Calculated properties

monoclinic Ni19Ge12 (space group C2) by DFT-r2SCAN → nearest neighbours (Ni–Ge) 2.32 Å
orthorhombic ZnPdP2O7 (space group Imma) by DFT-r2SCAN → nearest neighbours (P–O) 1.48 Å, nearest neighbours (Zn–O) 1.93 Å, nearest neighbours (Pd–O) 2.04 Å
rhombohedral MgNi6Al8 (space group R-3) by DFT-r2SCAN → nearest neighbours (Ni–Al) 2.42 Å, nearest neighbours (Mg–Ni) 2.49 Å
cubic Y17Al12 (space group I-43m) by DFT-r2SCAN → nearest neighbours (Al–Al) 2.76 Å, nearest neighbours (Y–Al) 3.19 Å, nearest neighbours (Y–Y) 3.21 Å
monoclinic C12H10N4 (space group P2_1/c) by r2SCAN+rVV10 → nearest neighbours (C–H) 1.08 Å, nearest neighbours (C–N) 1.29 Å, nearest neighbours (C–C) 1.38 Å
triclinic C12H12CdCl2N4 (space group P-1) by r2SCAN+rVV10 → nearest neighbours (N–H) 1.02 Å, nearest neighbours (C–H) 1.08 Å, nearest neighbours (C–N) 1.32 Å, nearest neighbours (Cd–N) 2.29 Å, nearest neighbours (H–Cl) 2.39 Å, nearest neighbours (Cd–Cl) 2.49 Å
cubic Ba2RhTaO6 (space group Fm-3m) by DFT-r2SCAN → nearest neighbours (Ta–O) 1.99 Å, nearest neighbours (Rh–O) 2.06 Å, nearest neighbours (Ba–O) 2.86 Å
La3ThPa2N6 (space group C2/m) by DFT-r2SCAN → nearest neighbours (Pa–N) 2.37 Å, nearest neighbours (Th–N) 2.51 Å, nearest neighbours (La–N) 2.66 Å
monoclinic GaS2BrO8 (space group C2/m) by DFT-r2SCAN → nearest neighbours (S–O) 1.46 Å, nearest neighbours (Ga–O) 1.93 Å, nearest neighbours (Br–O) 2.06 Å
triclinic C20H18F4N2NiO6 (space group P-1) by r2SCAN+rVV10 → nearest neighbours (H–O) 1.00 Å, nearest neighbours (H–C) 1.08 Å, nearest neighbours (C–O) 1.24 Å, nearest neighbours (C–F) 1.34 Å, nearest neighbours (N–C) 1.34 Å, nearest neighbours (C–C) 1.38 Å
tetragonal Ba4ZnGa (space group P4/mmm) by r2SCAN+rVV10 → nearest neighbours (Ba–Ga) 3.46 Å, nearest neighbours (Ba–Zn) 3.47 Å
trigonal Ca2YbSb2 (space group P-3m1) by r2SCAN+rVV10 → nearest neighbours (Ca–Sb) 3.06 Å, nearest neighbours (Yb–Sb) 3.33 Å
monoclinic C13H9F4I2NOS (space group P2_1) by r2SCAN+rVV10 → nearest neighbours (H–N) 1.02 Å, nearest neighbours (C–H) 1.08 Å, nearest neighbours (C–F) 1.33 Å, nearest neighbours (C–C) 1.38 Å, nearest neighbours (O–S) 1.51 Å, nearest neighbours (C–I) 2.07 Å
orthorhombic Y4Bi3As (space group Cmmm) by r2SCAN+rVV10 → nearest neighbours (Y–As) 2.99 Å, nearest neighbours (Y–Bi) 3.09 Å
Ba2MgAg3 (space group Fmmm) by DFT-r2SCAN → nearest neighbours (Mg–Ag) 2.79 Å, nearest neighbours (Ba–Ag) 3.59 Å
NaAc(SO4)2 (space group P-1) by DFT-r2SCAN → nearest neighbours (S–O) 1.47 Å, nearest neighbours (Na–O) 2.41 Å, nearest neighbours (Ac–O) 2.60 Å